First-principles data

compound & system & theory & remark & molecular adsorption energy (negative if bound) [eV] \\
\hline
a-SiO₂ with a surface OH coverage of 4.1 per nm² & tetrakis(dimethylamido)hafnium adsorbed on a full inhibitor layer of butanoic acid (bound by nPrCOOH + OH* → C4H7O2* + H2O; 3.4 per nm²), less one molecule per cell,, 1.45 nm² surface unit cell & r2SCAN+rVV10 & not checked against measurements; one patch of a glass that a learned potential made; the slab has a lower form & -1.03 \\